Simulation summary

2H-MoTe2 in P63/mmc by rMS-RPBEl => calculated band gap 0.87 eV; vs experimental value: band gap = 1.0 eV (2H, bulk, indirect)